[SevenNet-0 (machine-learned potential)] B20 AlPt (001), 12.2 Å thin film: surface formation energy = 0.97 J m⁻²
[DFT-PBE] In6CuAg (110) in C2/m, 3.9 Å thin film: surface formation energy = 0.45 J m⁻²
[DFT-PBE] PbSrTe2 (11-20) in R-3m, 4.7 Å thin film: surface formation energy = 0.28 J m⁻²
[PET-MAD-S 1.6 (machine-learned potential)] CdHgSeTe in P3m1, (11-20) surface, 11.4 Å film: surface formation energy = 0.20 J m⁻²